First-principles data

At the r2SCAN level, Zr₅S₂ (space group C2/c) shows a formation energy of -1.0 eV per atom.
According to r2SCAN, BaIr₂O₆ (space group P3̄1m) has a highest magnetic moment on any atom of 0.40 Bohr magnetons, a magnetization of 0.00 T, an abs(P(EF)) of 0.00 % and an E(lowest non-FM order) − E(FM) of -13 meV per magnetic atom.
At the optB86b-vdW level, 1T-titanium(IV) selenide shows a mass per unit volume of 5.30 g/cm³, a formation energy ΔEcp relative to the most competing phases of -32 meV/atom and a D(EF) of 0.32 per eV per atom. In the lab, TiSe2 (P-3m1) shows a density of 5.26 g/cm³ (hexagonal).
According to r2SCAN, NiAs-type platinum monobismuthide (space group P6₃/mmc) has a mass per unit volume of 14.53 g/cm³, a formation energy ΔEcp relative to the most competing phases of -56 meV/atom and a D(EF) of 0.45 per eV per atom.
At the r2SCAN+rVV10 level, alpha-chromium metal (NSP calculation) shows a mass per unit volume of 7.68 g/cm³, an E_coh of 3.51 eV per atom and a D(EF) of 0.58 per eV per atom. As measured, Cr (Im-3m) has a cohesive energy of 4.12 eV per atom (sublimation energy). As measured, Cr (bcc, Im-3m) has a density of 7.2 g/cm³.
At the an estimate of Ce³⁺'s light (r2SCAN+U ΔSCF and a learned potential's force constants, scaled to measurement) level, elpasolite Rb₂NaYF₆ shows an est. Ce(III) 5d-to-4f transition energy in emission of 3.79 eV.
At the r2SCAN level, ReSbO₆ (space group Fm3̄m) shows a formation energy of -1.5 eV per atom.
According to r2SCAN, the (110) surface plane of Mo₆Fe₃NiN₂ (space group P2₁) (remark: on the FeNi side of (110), N next to Fe and Mo, H to Mo) has a r²SCAN barrier height ΔE‡ for dissociating adsorbed NH₃ of 0.70 eV and an ETS(NH₃ dissociation, r²SCAN) of -0.597 eV.
According to r2SCAN+rVV10, SrAl₂Ge₂ (space group P3̄m1) has a theoretical energy band gap of 0.0 eV.
At the r2SCAN level, NaNi4Zn8 (space group I4/mmm) shows a mass per unit volume of 7.31 g/cm³, a formation energy ΔEcp relative to the most competing phases of 13 meV/atom, an E_coh of 2.59 eV per atom and a D(EF) of 0.37 per eV per atom.
At the r2SCAN level, Pd₃Tl₂P (space group Cmcm) shows a magnetization M of 0.0 μ_B/atom.
At the r2SCAN level, the (01-1) surface of Mg4Mn5Te3O18 (space group P-1) (remark: may be polar) shows a surface energy per unit area of 0.9 J m⁻².
At the r2SCAN level, the (0001) surface plane of ilmenite sodium metaantimonate shows an IP of 5.6 eV.
According to PBEsol, a neutral Tl vacancy (VTl) in Ho₅Tl₄ (space group P6₃/mcm) (remark: 4f moments left out) has a net moment change per monovacancy (ΔM_vac) of 0.00 Bohr magnetons.
At the r2SCAN+rVV10 level, EuCu₄P₃ (space group P4/mmm) (remark: the magnetic order is undecided) shows a magnetization M of 0.8 μ_B/atom.
At the HSE06 level, Ca₃Ga₂N₄ (space group C2/c) shows a theoretical minimum direct energy gap of 3.23 eV.
At the HSE06 level, KLiO (space group P4/nmm) shows a theoretical energy band gap of 5.0 eV.
At the r2SCAN+rVV10 level, Cs₃TlBi₂ (space group Ibam) shows a modulus of elasticity in shear of 5 GPa and a modulus of elasticity in tension of 14 GPa.
According to the study of a defect (r2SCAN, against HSE06's band edges), an interstitial Sb atom (Sbᵢ) in bismuth orthoniobate (space group P1̄) has a ΔHf of the defect at EF = E_VBM + Eg/2 in its most favorable growth limit of 1.93 eV and an energy to form the interstitial from its elemental reservoir at a mid-gap Fermi level of 1.90 eV.
At the r2SCAN level, CsZr2(AsO4)3 (space group R-3c) shows an ion-clamped dielectric constant (r²SCAN) of 3.12.
At the RPBE level, Ti₈N₅ (space group P4̄m2) (remark: −3.06 eV on another face) shows an E_ads(O) from RPBE of -2.84 eV.
At the HSE06 level, silver titanium phosphate (space group R3̄c) (NSP calculation) shows a theoretical minimum direct energy gap of 3.92 eV and a mass per unit volume of 3.50 g/cm³.
At the r2SCAN level, the (101̄3) surface plane of Ta₂V₃Ge (space group P6₃/mmc) shows a surface energy per unit area of 2.7 J m⁻².
At the RPBE level, the (010) surface plane of MgCoSi₂ (space group Cmcm) (remark: on (010), N next to Mg, H to Si) shows an activation barrier Ea for dissociating gaseous NH₃ on the surface, calculated with the RPBE functional of 0.15 eV, a DFT-RPBE NH₃ dissociation barrier relative to the adsorbed molecule of 1.03 eV, a RPBE energy of the NH₃ dissociation transition state relative to the gas-phase molecule and clean surface of 0.153 eV and a RPBE dissociative adsorption energy of NH₃ (adjacent fragments) of -1.00 eV.
At the r2SCAN level, LaMoO4 (space group P21/c) shows an incompressibility of 132 GPa.
At the r2SCAN level, the (111) surface of ErAl2 (space group Fd-3m) shows a surface energy per unit area of 1.4 J m⁻².
According to r2SCAN, Ag₃B₅O₉ (space group P2₁2₁2₁) has a mass per unit volume of 4.96 g/cm³, a formation energy ΔEcp relative to the most competing phases of -3 meV/atom and an E_coh of 5.79 eV per atom.
According to r2SCAN, the (401) surface plane of ThTa₂O₇ (space group C2/m) has a surface energy per unit area of 1.0 J m⁻².
At the r2SCAN+rVV10 level, NaMnVO₄ (space group Pnma) shows a mass per unit volume of 3.80 g/cm³, a formation energy ΔEcp relative to the most competing phases of -13 meV/atom and an E_coh of 5.40 eV per atom.
According to r2SCAN, the (0001) surface of InRu2O6 (space group P-3m1) (remark: on (0001), nearest to In and O) has a r²SCAN barrier height ΔE‡ for dissociating adsorbed H₂ of 0.46 eV, an energy barrier for dissociating gaseous H₂ on the surface (r²SCAN) of 0.402 eV and an ETS(H₂ dissociation, r²SCAN) of 0.40 eV.
According to r2SCAN, the (10-13) surface of CaPd5 (space group P6/mmm) has a surface energy per unit area of 1.5 J m⁻².
At the HSEsol level, Zn16Si16Sb31O (space group C2) shows a cell volume per atom of 27 A^3/atom.